Calculations on YPtIn [P-62m] with r2SCAN meta-GGA yield a unscreened plasma energy of free electrons of 3.94 eV, a least unscreened plasma energy over polarisations of 3.18 eV, a lowest plasmon of 13.93 eV, a sunlight absorbed by an opaque piece of 46 %, a daylight through a 10 nm film of 25 % and a width of hyperbolic range of 0.00 eV.
With r2SCAN meta-GGA, we obtain for CaLaAg4Si4 [P4/mmm] a unscreened plasma energy of free electrons of 4.30 eV, a least unscreened plasma energy over polarisations of 4.00 eV, a lowest plasmon of 13.88 eV, a sunlight absorbed by an opaque piece of 47 %, a daylight through a 10 nm film of 33 % and a width of hyperbolic range of 0.00 eV.
With r2SCAN meta-GGA, we obtain for ScMgAuGa [F-43m] a unscreened plasma energy of free electrons of 5.85 eV, a lowest plasmon of 12.83 eV, a plasmonic quality −ε1/ε2 at 633 nm of 0.09, a sunlight absorbed by an opaque piece of 38 %, a daylight through a 10 nm film of 30 % and a mean interband ε2 from 800 to 2500 nm of 29.
Calculations on Sr2YPd9 [R-3m] with r2SCAN meta-GGA yield a unscreened plasma energy of free electrons of 3.01 eV, a least unscreened plasma energy over polarisations of 2.31 eV, a lowest plasmon of 9.03 eV, a plasmonic quality −ε1/ε2 at 633 nm of 0.30, a sunlight absorbed by an opaque piece of 41 % and a daylight through a 10 nm film of 26 %.